Simulation summary

compound	space group	system	functional	result
BaAl2Te4	I422	-	r2SCAN+rVV10	effective mass of electrons in the (001) plane 0.34 m_e; electron effective mass along [001] 0.30 m_e
ZnV2O6	P-1	-	r2SCAN meta-GGA	density of states effective mass for electrons 5.5 m_e; 300 K effective density of conduction-band states NC 3.2e+20 per cm³; energy separation to the next conduction band 0.04 eV; hole effective mass 4.1 m_e; density of states effective mass of holes 4.6 m_e; effective density of states at the valence band edge at 300 K 2.5e+20 per cm³
Ba6Bi2P	P21/c	-	r2SCAN+rVV10	electron occupation of the 3p subshell per phosphorus atom 5.0; normalized first moment of the occupied P 3p projected density of states about EF -2.06 eV
SmZn₁₂	I4/mmm	-	r2SCAN meta-GGA	λ at the reflectance dip 660 nm; dip reflectance 59 %
cobalt monoboride (CoB)	Cmcm	-	r2SCAN meta-GGA	nearest-neighbour B–B distance 1.83 angstrom; shortest Co–B distance 2.05 angstrom
RbCuTiTe₂Se	P2₁/m	-	r2SCAN+rVV10	electron occupation of the 5s subshell per tellurium atom 1.8; normalized first moment of the occupied Te 5s projected density of states about EF -11.52 eV; electron occupation of the 5p subshell per tellurium atom 4.7; normalized first moment of the occupied Te 5p projected density of states about EF -3.02 eV; electron occupation of the 4p subshell per selenium atom 4.7; normalized first moment of the occupied Se 4p projected density of states about EF -3.45 eV
C₈H₁₈N₄O₄	P2₁/c	-	HSE06 hybrid DFT	computed band gap 4.58 eV
C13H9ClOS	P21	-	r2SCAN+rVV10	elastic stiffness constant C11 22.8 GPa; elastic stiffness constant C12 7.6 GPa; elastic stiffness constant C13 6.2 GPa; elastic stiffness constant C22 17.0 GPa; elastic stiffness constant C23 11.9 GPa; elastic stiffness constant C33 14.7 GPa
RaCdAs₂O₇	P-1	-	r2SCAN meta-GGA	Bader partial charge averaged over Ra sites 1.73 e; Bader partial charge averaged over Cd sites 1.41 e; Bader partial charge averaged over As sites 2.80 e; Bader partial charge averaged over O sites -1.25 e
HoRu₂Si₂	I4/mmm	99Ru Mössbauer parameters	r2SCAN meta-GGA	isomeric shift of ruthenium referred to Ru metal -0.28 mm/s; Ru quadrupole coupling constant 0.48 mm/s; electric field gradient Vzz at Ru 6.21 ×10²¹ V/m²; asymmetry parameter of the electric field gradient at Ru 0.00
YMg3Sn6	P21/m	-	r2SCAN meta-GGA	volume 25.4 Å3/atom
Ca₂Ir	C2/m	-	r2SCAN meta-GGA	Bader partial charge averaged over Ca sites 1.23 e; Bader partial charge averaged over Ir sites -2.46 e